Computed values

rev-vdW-DF2 predicts that Al(Me-amd)(CH3) adsorbed on Al/Cu-terminated η2-CuAl(001) (axes b < c < a) (Me-amd: N,N'-dimethylacetamidinate) has a nearest surface Cu distance from adsorbate Al of 2.41 Å, a shortest aluminum-aluminum bond from adsorbate to surface of 2.88 Å, a nearest surface Al distance from adsorbate N of 1.99 Å, a nearest surface Al distance from adsorbate C of 2.08 Å, a maximum Al-C bond length within the adsorbate of 2.52 Å and an internal Al-N bond length of the adsorbate of 1.97 Å.